According to PBEsol ΔSCF on r²SCAN+rVV10 geometries, a surface Mo atom (bonded to 10 Mo, and to Cl and Hf of the adsorbate; 1.1 Å below the adsorbate-free surface's top heavy atom) beside the adsorbed product of the step HfCl4 → HfCl3* + Cl* on (110) surface of molybdenum with a 2×1 superstructure of oxygen in threefold hollows at half-monolayer coverage (adsorbate coverage of 0.89 per nm²) (remark: its lab check passed, but had no case like this; the product may have lower forms) has a Mo 3d5/2 core-level binding energy (CLBE, Fermi-level reference, aligned to one measured peak) of 227.73 eV and a Mo 3d5/2 relative binding energy (substrate line set to zero) of -0.16 eV.